Calculated properties

Task: estimate the DFT-PBE result for the point defect V_Se[0] (site 1 of 6) in Hf3ZrSe6Te2 (Pm, no. 6) (24 atoms per supercell, pure elements as reference) (remark: doubtful: it includes the strain energy of another functional's geometry).
Answer: formation enthalpy 3.7 eV

Task: estimate the revPBE result for a neutral O vacancy (next to 3 Pd) in Mg2Pd3O8 (P63mc) (26-atom cell, from the pure elements) (remark: doubtful: it includes the strain energy of another functional's geometry).
Answer: formation enthalpy 1.0 eV